Computed values

compound	case	method	remark	core-level Hf 4f7/2 binding energy (from the vacuum level of the adsorbate-free surface, calibrated to one measured line) [eV]
clean (001) face of HfO2 in the monoclinic phase	surface Hf atom (bonded to 4 O and 2 H; 0.8 Å below the adsorbate-free surface's top heavy atom) beside reacted SiHMe3 (split into C3H9Si (on Hf and O) and H (on Hf)), θ = 0.95 nm⁻²	HSE06 ΔSCF on r2SCAN+rVV10 geometries	its lab check passed, but had no case like this; the surface is metastable, as it has a lower form; its calibration, in a metal, may not carry over; other products may be lower; less sure for a transition metal in a compound	22.09